[r2SCAN0] O11 Pr2 Te4 [C2/c], on the r2SCAN structure (remark: 4f levels left out): theoretical electronic band gap = 5.68 eV
[r2SCAN+rVV10] pyrochlore Y2Ti2O7 [Fd-3m]: maximum Gamma-point phonon wavenumber with the LO-TO correction = 792 cm-1